First-principles data

Compound; System; Method; Remark; Mean energy of the lowest Ta d level in the conduction band (above the valence band edge) [eV]; Bottom of the lowest Ta d level in the conduction band (above the valence band edge) [eV]; Top of the lowest Ta d level in the conduction band (above the valence band edge) [eV]; Filling of the lowest Ta d level in the conduction band [%]; Share on Ta of the lowest Ta d level in the conduction band [%]
InGaZnO4 (R3m) with Ta on 11.1% of the In sites (1.4×10²¹ cm⁻³); crystal with Ga and Zn in separate layers, periodic array of neutral dopants, at the undoped r2SCAN lattice, no spin-orbit coupling; LAK on r2SCAN geometries; "not checked against measurements; its carriers are neither clearly free nor bound"; 3.70; 3.44; 3.79; 7; 58
Ta-substituted R3m InGaZnO4 (Ga-site fraction 6.25%, dopant density 7.7×10²⁰ cm⁻³); periodically doped crystal, Ga and Zn segregated by layer, neutral dopants, cell held at the pristine r2SCAN size and shape, no spin-orbit interaction; LAK on r2SCAN geometries; not checked against measurements; 4.03; 3.99; 4.16; 0.0; 67